DFT results

1. wurtzite AlN [P63mc], vanadium (V, which isn't a vacancy) on Al's site, net spin 0 μB at charge +2 and 1 μB at charge +1: r²SCAN + one-dimensional multiphonon theory with HSE06 coupling (remark: other routes probably dominate; such values missed their lab check badly, and real capture can be far faster) direct multiphonon-emission cross section for valence-band hole capture at room temperature, q = +1 5e-23 cm²
2. 4H-SiC [P6_3mc, no. 186], C–Mg defect pair (C_i–Mg_Si), at the k site of the Si sublattice, magnetization 1 μB (charge state +1) and 0 μB (charge state 0), metastable geometry in charge state 0: r²SCAN + one-dimensional multiphonon theory with HSE06 coupling (remark: it has rearranged away from the named sites; from an extrapolated curve; such values missed their lab check badly, and real capture can be far faster) direct multiphonon-emission cross section for valence-band hole capture at room temperature, q = 0 2.7e-15 cm²
3. diamond cubic Si [Fd-3m], As on Si's site next to As on Si's site, net spin 0 μB at charge +2 and 1 μB at charge +1: HSE06 + one-dimensional multiphonon theory (remark: the pair isn't bound at some charges; from an extrapolated curve; other routes probably dominate; such values missed their lab check badly, and real capture can be far faster) direct nonradiative multiphonon electron capture cross section at room temperature, initial charge state +2 3e-17 cm², direct nonradiative multiphonon electron capture cross section at T = 150 K, initial charge state +2 3.2e-18 cm², direct nonradiative multiphonon electron capture cross section at T = 450 K, initial charge state +2 1.6e-16 cm², direct multiphonon rate coefficient for electron capture at room temperature into the defect with initial charge q = +2 6.2e-10 cm³/s, activation energy of the electron capture cross-section near 300 K, charge state +2 0.10 eV
4. rutile TiO2 [P42/mnm], Mn on Ti's site, net spin 3 μB at charge 0 and 4 μB at charge -1: HISS + one-dimensional multiphonon theory with HSE06 coupling (remark: depends on the cell's size; the host also self-traps holes; other routes probably dominate; such values missed their lab check badly, and real capture can be far faster) direct multiphonon-emission cross section for valence-band hole capture at room temperature, q = -1 2.2e-20 cm²
5. baddeleyite-type HfO2, N–Ti defect pair (N_i–Ti_Hf), spin state with total moment 1 μB for defect charge -2 and 0 μB for defect charge -3, metastable form of the defect at charge -2: HISS + one-dimensional multiphonon theory with HSE06 coupling (remark: one charge is never the lowest (negative U); the same atoms are lower as another defect; such values missed their lab check badly, and real capture can be far faster) direct nonradiative multiphonon electron capture cross section at room temperature, initial charge state -2 8.3e-24 cm²
6. β-Si3N4 [P6_3/m, no. 176], vacancy–O defect pair (Vac_N–O_N), first N site 3-coordinate by Si, mean 1.73 Å, second N site 3-coordinate by Si, mean 1.74 Å, spin-only moments 0 μB (charge 0) and 1 μB (charge -1), charge -1 in a higher-lying local minimum: HSE06 + one-dimensional multiphonon theory (remark: from an extrapolated curve; such values missed their lab check badly, and real capture can be far faster) direct nonradiative multiphonon electron capture cross section at room temperature, initial charge state 0 1.3e-16 cm², direct nonradiative multiphonon electron capture cross section at T = 150 K, initial charge state 0 1.6e-16 cm², direct nonradiative multiphonon electron capture cross section at T = 450 K, initial charge state 0 1.2e-16 cm², direct multiphonon rate coefficient for electron capture at room temperature into the defect with initial charge q = 0 1.8e-09 cm³/s, activation energy of the electron capture cross-section near 300 K, charge state 0 -0.01 eV
7. α-Al2O3 [R-3c], interstitial Mo, net spin 1 μB at charge -1 and 0 μB at charge -2: HSE06 + one-dimensional multiphonon theory (remark: one charge is never the lowest (negative U); such values missed their lab check badly, and real capture can be far faster) direct nonradiative multiphonon electron capture cross section at room temperature, initial charge state -1 9.3e-18 cm², direct nonradiative multiphonon electron capture cross section at T = 150 K, initial charge state -1 2.4e-18 cm², direct nonradiative multiphonon electron capture cross section at T = 450 K, initial charge state -1 1.7e-17 cm², direct multiphonon rate coefficient for electron capture at room temperature into the defect with initial charge q = -1 1.8e-10 cm³/s, activation energy of the electron capture cross-section near 300 K, charge state -1 0.04 eV